Calculated properties

La_Hf–V_O pair at the 180° domain wall lying in the (010) plane of the polar o-phase (Pca2₁) of HfO₂, with the tetragonal pattern kept and the polar layers in register, charge +1, defect at (0, 0, 0) and (0.25, -0.25, -0.25) of the non-polar parent's cell, 3-fold O site, one defect per 53 Å² of wall | r2SCAN+rVV10 (remark: the defect changes its form as the wall passes) | minimum La bond length in the lower-energy domain 2.26 Å | Bader atomic charge of La in the domain where it is most stable 2.11 e
La on the Hf sublattice at the 180° domain boundary on (110) in polar orthorhombic Hf₀.₅Zr₀.₅O₂ (Pca2_1, No. 29), with the tetragonal pattern reversed and the polar layers in register, cations ordered in planes that alternate along c, charge -1, defect at (0, 0, 0) of the non-polar parent's cell, one defect per 74 Å² of wall | r2SCAN+rVV10 | shortest lanthanum bond at the most stable domain-wall position 2.21 Å | Bader charge of La at its most stable site at the domain wall 2.13 e | minimum La bond length in the lower-energy domain 2.23 Å | Bader atomic charge of La in the domain where it is most stable 2.14 e
La_Zr–V_O pair at the 180° domain wall lying in the (010) plane of the polar o-phase (Pca2₁) of ZrO₂, with the tetragonal pattern reversed and the polar layers in register, which is locally Pbca, charge +1, defect at (0, 0, 0) and (-0.25, -0.25, 0.25) of the non-polar parent's cell, 3-fold O site, one defect per 54 Å² of wall | r2SCAN+rVV10 (remark: the defect changes its form as the wall passes) | minimum La bond length in the lower-energy domain 2.27 Å | Bader atomic charge of La in the domain where it is most stable 2.12 e